Simulation summary

formula & symmetry & case & theory & remark & result \\
\hline
Si1 Ti1 & Pnma & interstitial nitrogen atom & RPBE & not checked against measurements & formation energy above that of the most favorable N site, at the Ti-rich extreme where the formation energy of a native defect falls to zero 1.88 eV; formation energy above that of the most favorable N site, at the Si-rich extreme where the formation energy of a native defect falls to zero 0.06 eV; ΔE$_f$ relative to the most stable N site (midpoint chemical potentials) 0.28 eV \\
reaction Hf(cyclo[CCHCHCHCH])* → Hf* + cyclo[CCHCHCHCH]* on Hf/N-terminated HfN(100) & - & - & RPBE//rev-vdW-DF2 & this method puts whole depositions too far uphill; the program warned about an electronic state & ΔE$_{rxn}$ (species adsorbed separately) 1.81 eV \\
amorphous gallium zinc oxide with an atomic Ga:Zn ratio of 2:1 & - & Ga atom (with a share of the trapped electrons; neighbours O at 1.88, 1.90 and 1.99 Å; nearest metal Ga at 2.40 Å; 3.27 Å from the defect) at an O vacancy holding one H (charge -1; as H on metal; the missing O was bonded to 3 Ga; nearest metals Ga at 1.9 Å, Ga at 1.9 Å, Ga at 2.3 Å, Zn at 3.2 Å and Ga at 3.3 Å) & HSE06 ΔSCF on r2SCAN geometries & not checked against measurements; a learned potential made the glass; metals trap two of the electrons, and in HSE06 such forms are almost never as stable as charge +1; without the cell's charged background, about 0.2 eV higher per unit of positive charge & ΔBE(Ga 2p) relative to the Ga mean in the defect-free film -0.66 eV \\
amorphous SiO2 with 4.1 Si-CH3 per nm² & - & etch step (*O)3Si(CH3) + HF(g) + H2O(g) → (*O)3SiF + CH4(g) + H2O(g) (HF replacing CH3, with H2O as the proton's relay), at a site where one Si atom starts bonded to O at 1.62, O at 1.64, O at 1.67, C at 1.85 Å, 1.45 nm² cell & r2SCAN+rVV10 & one patch of a glass that a learned potential made; one site of one small amorphous model & transition-state Bader charge of the reacting Si atom 3.26 e; transition-state Bader charge of the reacting C atom -0.71 e; transition-state Bader charge of the reacting F atom -0.87 e; transition-state Bader charge of the reacting O atom -1.14 e \\
hydroxylated monoclinic HfO$_2$($\bar{1}$11) with 2.3 terminal and 2.3 bridging OH/nm² & - & reaction O-H* + AlMe3 → O-AlMe2* + CH4 (first ligand exchange), 1.31 nm² simulation cell & ωB97M-V//r2SCAN+rVV10 & not checked against measurements & adsorption energy before reaction (negative if bound) -2.16 eV; overall reaction energy, from separated reactants to separated products -3.11 eV; reaction energy for the lowest-energy site found, between separated reactants and separated products -3.35 eV; product-complex energy relative to the separated reactants (products adsorbed, not yet desorbed) -3.24 eV; desorption energy of the volatile product 0.13 eV \\
gaseous Sc(C5HMe4)2(allyl) (C5HMe4 has SMILES Cc1c(C)c(C)[cH-]c1C) & - & from the crystal with space group P21/c, 4 formula units per primitive cell & rev-vdW-DF2 & - & dipole moment 0.95 D; d$_{avg}$(Sc–C) 2.498 Å \\
pristine TiN(100) & - & N atom (in C9H24HfN3; bonded to 2 C and Hf, and to Ti of the surface; one of 2 alike) of the adsorbed product of the step Hf(NEtMe)4 → Hf(NEtMe)3* + NEtMe*, surface coverage 0.86 nm⁻² & r2SCAN+rVV10 & the product may have lower forms & N–C bond length 1.47 Å; N–Hf bond length 2.10 Å; nitrogen–titanium bond distance to the surface 2.42 Å; perpendicular height above the outermost heavy atom of the adsorbate-free substrate 2.4 Å \\
β-Ga$_2$O$_3$ & C2/m & vacancy-hydrogen pair (V$_\text{O}$–H$_\text{i}$), 3-fold Ga-coordinated O site, mean distance 1.91 Å, total magnetic moment 1 μB for q = +2 and 0 μB for q = +1, metastable configuration for q = +1 & HSE06 hybrid DFT & one charge is never the lowest (negative U); the pair isn't bound at some charges; the host also self-traps holes; such barriers missed their lab check, and real ones can be far lower & classical barrier for hole capture at charge state +1 (configuration-coordinate diagram) 0.16 eV; Marcus hole-capture barrier, q = +1 0.16 eV \\